| Formula | Symmetry | Functional | Remark | ω_max(Γ) [1/cm] |
|---|---|---|---|---|
| Sr2Mg12Sn7 | P-3 | r2SCAN meta-GGA | has imaginary modes; without LO-TO splitting | 269 |